1. Cd$_2$Br$_3$ in #164: DD-RSH-CAM with spin-orbit coupling calculated bandgap difference (lowest direct − fundamental, DD-RSH-CAM) 0.95 eV
2. BiSbBr$_6$ in #146: DD-RSH-CAM with spin-orbit coupling calculated bandgap difference (lowest direct − fundamental, DD-RSH-CAM) 0.04 eV
3. potassium tin tribromide in #148: DD-RSH-CAM with spin-orbit coupling calculated bandgap difference (lowest direct − fundamental, DD-RSH-CAM) 0.08 eV
4. matlockite-type bismuth oxybromide: DD-RSH-CAM with spin-orbit coupling calculated bandgap difference (lowest direct − fundamental, DD-RSH-CAM) 0.21 eV